{"compound": "Cs2CdTe2", "space_group": "Ibam", "system": "temperature: 300", "method": "r²SCAN+rVV10", "κ_L along c at 300 K (r2SCAN-BTE) [W m-1 K-1]": 0.96}
{"compound": "AcAuO2", "space_group": "R-3m", "method": "r²SCANh", "V/N [Å³/atom]": 21}
{"compound": "NiGaAlO4", "space_group": "Imma", "method": "Boltzmann equation in r²SCAN+U+rVV10", "remark": "without scattering by spins", "lowest directional κ_L at 300 K (r2SCAN+U, phonon BTE) [W m-1 K-1]": 27.42, "ratio of κ_ph along the most conductive direction to that along the least conductive (300 K, Boltzmann equation, r²SCAN+U)": 1.02, "r2SCAN+U+rVV10 mean lattice thermal conductivity κ_l at 300 K [W m-1 K-1]": 27.8}
{"compound": "AgMg2AlS4", "space_group": "Cmmm", "method": "r²SCAN+rVV10", "ρ_calc [g/cm³]": 3.74, "cohesive energy [eV atom⁻¹]": 4.10}
{"compound": "ZnCoS2", "space_group": "P-4m2", "method": "Boltzmann equation in r²SCAN+rVV10", "remark": "without scattering by spins", "κ_L,max/κ_L,min at 300 K (r2SCAN, BTE)": 1.13, "minimum principal component of κ_ph(300 K) from the BTE at the r²SCAN level [W m-1 K-1]": 32.87, "average κ_lat (r2SCAN+vdW, 300 K) [W m-1 K-1]": 35.7}
{"compound": "TiO(SeO3)", "space_group": "P212121", "method": "r²SCAN+rVV10", "B_0 [GPa]": 47}
{"compound": "BAsO3", "space_group": "Cc", "method": "HSE", "calculated bandgap energy [eV]": 6.0}
{"compound": "Cs3CuO3", "space_group": "Pbca", "method": "r²SCAN+U", "formation enthalpy [eV atom⁻¹]": -1.1}
{"compound": "GaP", "system": "(311) facet", "method": "r²SCAN", "remark": "may be polar", "specific surface energy [J/m²]": 1.1, "lab value": "GaP (F-43m): surface energy 1.5 J/m² (single crystal, (110) face, indentation bend fracture)"}
{"compound": "Hg3V2O6", "space_group": "P21/c", "method": "r²SCAN", "B_0 [GPa]": 36}
{"compound": "YCo2Si2", "space_group": "P4/nmm", "method": "r²SCAN", "shear elastic modulus [GPa]": 72, "tensile modulus [GPa]": 189}
{"compound": "Tc5Si3", "space_group": "P63/mcm", "system": "(11-22) facet", "method": "r²SCAN", "specific surface energy [J/m²]": 2.4}
{"compound": "Si26BC24N", "space_group": "Pm", "method": "r²SCAN", "shear elastic modulus [GPa]": 196, "tensile modulus [GPa]": 454}
{"compound": "BiCdO2Cl", "space_group": "Pnma", "method": "HSE06+D3", "calculated E_g^dir [eV]": 3.66, "ρ_calc [g/cm³]": 6.49, "decomposition energy (negative if stable) [meV per atom]": 30}
{"compound": "Ba9Sn5Br16", "space_group": "R-3m", "system": "wavelength: 555, thickness: 200", "method": "r²SCAN", "b* value": 19, "chroma C*": 19, "solar absorptance of a flat surface [%]": 66, "visible light transmittance of a film 200 nm thick [%]": 3, "hyperbolic window width ΔE [eV]": 0.37, "reflectance difference between polarizations at 555 nm [points]": 3}
{"compound": "Ta4ReSi3", "space_group": "I4/mcm", "method": "r²SCAN", "formation enthalpy [eV atom⁻¹]": -0.6}
{"compound": "Ag2CuTaTe4", "space_group": "P-42m", "system": "temperature: 600, bands: hse06, carriers: holes, doping: 19", "method": "derived from AMSET without the carriers' screening of phonons (r²SCAN's bands fitted to HSE06's, with spin-orbit coupling), and from the phonons' Boltzmann equation (r²SCAN)", "figure of merit zT at 600 K and optimal hole doping, with κ_l scaled from its 300 K value": 0.74}
{"compound": "ZnRuO4", "space_group": "P2/c", "method": "r²SCAN", "formation enthalpy [eV atom⁻¹]": -1.1}
{"compound": "Cs2Pb2O3", "space_group": "I213", "system": "temperature: 300", "method": "r²SCAN", "κ_L along c at 300 K (r2SCAN-BTE) [W m-1 K-1]": 0.83}
{"compound": "SnTaS3", "space_group": "Pnma", "method": "r²SCAN", "calculated bandgap energy [eV]": 0.0}
{"compound": "Sr4Al7Ge16", "space_group": "P-43n", "method": "r²SCAN", "shear elastic modulus [GPa]": 34, "tensile modulus [GPa]": 87}
{"compound": "CsSbS2", "space_group": "C2/c", "method": "r²SCAN+rVV10", "net magnetization [μB/atom]": 0.0}
{"compound": "Hf5Al6C9", "space_group": "P-3m1", "method": "r²SCAN", "formation enthalpy [eV atom⁻¹]": -0.7}
{"compound": "Re6RuOs", "space_group": "Pmm2", "method": "time-dependent r²SCAN", "energy of the dominant peak in the electron energy-loss spectrum from time-dependent DFT [eV]": 29.1}
{"compound": "AgNiCoO4", "space_group": "P21/m", "method": "HSEsol", "calculated E_g^dir [eV]": 1.65, "ρ_calc [g/cm³]": 6.10, "decomposition energy (negative if stable) [meV per atom]": 86}
{"compound": "K3LiFeH6", "space_group": "R-3c", "method": "HSE", "calculated bandgap energy [eV]": 3.5}
{"compound": "PtVO4", "space_group": "I41md", "system": "temperature: 300", "method": "Boltzmann equation in r²SCAN+U", "r2SCAN+U BTE mode-averaged phonon linewidth normalized by frequency at 300 K [%]": 0.95, "κ_C/(κ_P + κ_C) at T = 300 K (r2SCAN+U phonon BTE) [%]": 1.76}
{"compound": "SnSbSeSF", "space_group": "C2/m", "method": "HSE06+D3", "calculated bandgap energy [eV]": 1.5}
{"compound": "3R-MoSe2", "method": "r²SCAN+rVV10", "B_0 [GPa]": 50, "lab value": "MoSe2 (P63/mmc): bulk modulus 45.7 GPa"}
{"compound": "In3SnO6", "space_group": "Ia-3", "method": "r²SCAN+rVV10", "reflectance difference between polarizations at 633 nm [points]": 0, "avg. imaginary dielectric constant from band-to-band transitions (800–2500 nm)": 1.7, "mean absorption cross section per unit volume of a small sphere in water at wavelengths from 700 to 1350 nm [μm² per μm³]": 40.6, "mean absorption cross section per unit volume of a small sphere in water at wavelengths from 400 to 700 nm [μm² per μm³]": 2.8}
{"compound": "Ba2CaMg2As2F4", "space_group": "I4/mmm", "system": "gap: HSE06, wavelength: 193, thickness: 500", "method": "r²SCAN", "calculated Kane parameter E_p for the transition across the lowest direct bandgap [eV]": 0.00}
{"compound": "Hf2TiPt3Zn3", "space_group": "Cmcm", "system": "(023) facet", "method": "r²SCAN", "specific surface energy [J/m²]": 1.9}